* BiAgO2 (space group No. 12), +2.4% uniaxial strain along [001], other dimensions held: PET-OMat-S (machine-learned potential) energy relative to the unstrained cell 1.902 meV/atom, uniaxial stress, positive in tension 1.161 GPa
* zinc-blende ZnS (space group No. 216), -0.5% biaxial strain in the (001) plane: GW (G0W0 from PBEsol) theoretical smallest direct gap 3.341 eV [experiment: unstrained ZnS (sphalerite, F-43m): band gap 3.6 eV]